Simulation summary

[GGA-PBEsol] C15 Zn2Hf in Fd-3m, #227, vanadium at the hafnium position, 1/8 substitution: cell parameter a = 7.185 angstrom, mean dopant–neighbour distance over the 16 closest atoms = 2.986 angstrom, relative change in volume per atom = -1.685 %
[GGA-PBE] ordered LiI0.25Cl0.75 in Pm-3m, #221: ω_max(Γ) of the simulation cell = 361.1 cm-1
[PET-OMAD-S (machine-learned potential)] (100) GaIn2Sb2As surface in Imm2, #44, t_film = 8.8 Å: γ_surf = 0.42 J/m²
[RPBE] (110) Cs3BrI2 surface in P4/mmm, #123, t_film = 12.5 Å: E_vac − E_CBM = 1.18 eV